Computed values

bare Ru(0001) against SiOCH (modelled by methylated amorphous SiO$_{2}$ with 2.8 Si-CH$_{3}$ and 1.4 OH per nm²), initial uptake of RuO4 after the inhibitor C6H6 (100 Pa; a layer with a one-molecule gap in each cell wherever it stays), partial pressure of the precursor: 10 Pa; transition-state theory on r2SCAN+rVV10 (no better than guessing on published processes) (remark: this method missed its lab check on sticking probabilities; first steps on ideal surfaces, not a film's selectivity; one patch of a glass that a learned potential made; the slab may have a lower form; this approach missed its lab check on selectivity; uptake on Ru(0001) may be too high; uptake on SiOCH may be too low); log10 of the Ru(0001)/SiOCH uptake rate ratio at 150 °C: 13.2; log10 of the Ru(0001)/SiOCH uptake rate ratio at 250 °C: 11.5